DFT (PBEsol) predicts that macedonite (PbTiO3) has a lattice constant a of 3.875 Å, a lattice constant c of 4.190 Å, a density of 7.997 g/cm³, a mean distance to the nearest neighbour of 1.999 Å and a shortest distance from Pb to another atom of 2.509 Å. In experiments on it, a = 3.896 Å (perovskite cell, c/a 1.063) and the density is 7.95 g/cm³ (tetragonal, single crystal, 293 K).